Calculated properties

breakdown of MoO₂(CH₃)Br already adsorbed on molybdenum (110) into MoO₂Br* and CH₃*; harmonic transition-state theory on optB88-vdW//rev-vdW-DF2 (remark: the same calculation in rev-vdW-DF2 missed its lab check on barriers); log10 kf(200 °C) in s⁻¹: 9.6; log10 kf(300 °C) in s⁻¹: 10.2; log10 kf(400 °C) in s⁻¹: 10.6; log10 of the backward rate constant in site⁻¹ s⁻¹ at 300 °C and unit coverages: 7.2